DFT results

Interstitial Cl in ferroelectric LiNbO3 (R3c) (with the pure elements as reservoirs) was studied in HSE06 (remark: a lower state may be missing; the guest may have taken a host atom's site; not checked against measurements), where its formation energy with the Fermi level at midgap equals 3.84 eV, its favoured charge state with the Fermi energy at the middle of the band gap equals 1 e, its formation energy in the +3 charge state with the Fermi level at the valence band maximum equals -2.79 eV and its formation energy in the +1 charge state with the Fermi level at the valence band maximum equals 1.27 eV.
Strontium incorporated on the zirconium sublattice in ordered Hf0.5Zr0.5O2 (P-1) (an ordered alloy, with the pure elements as reservoirs) was studied in HSE06 (remark: a hybrid suits this metal reservoir poorly; not checked against measurements), where its formation energy with the Fermi level at midgap equals 4.90 eV, its favoured charge state with the Fermi energy at the middle of the band gap equals -2 e, its formation energy in the +1 charge state with the Fermi level at the valence band maximum equals 6.98 eV, its formation energy in the 0 charge state with the Fermi level at the valence band maximum equals 7.81 eV and its formation energy in the -2 charge state with the Fermi level at the valence band maximum equals 10.35 eV.